DFT results

monoclinic TiMo₆ [C2/m] was studied in EAM (force field), where its volume equals 15.9 Å³ per atom.

tetragonal Zr₂MoSi₂ [P4/mbm] was studied in PET-MAD-S 1.6 (machine-learned potential), where its volume equals 17.0 Å³ per atom.

orthorhombic FeNiPt [Cmcm] was studied in MACE-MPA-0 (machine-learned potential), where its volume equals 13.1 Å³ per atom.

Within mBEEF, Sc2Zr2Se3S3 [Pm] is found to have a volume of 23.6 Å³ per atom.

trigonal SrMgO₂ [P3₁21] was studied in rigid-ion Morse (force field), where its volume equals 15.8 Å³ per atom.

Within MACE-MPA-0 (machine-learned potential), orthorhombic Nb₄ZnC₂As [Amm2] is found to have a volume of 14.7 Å³ per atom.

Within HSE, orthorhombic ZrTiVN₄ [Cmc2₁] is found to have a volume of 10.0 Å³ per atom.

rhombohedral Ta₅W₂ [R3̄m] was studied in EAM (force field), where its volume equals 17.3 Å³ per atom.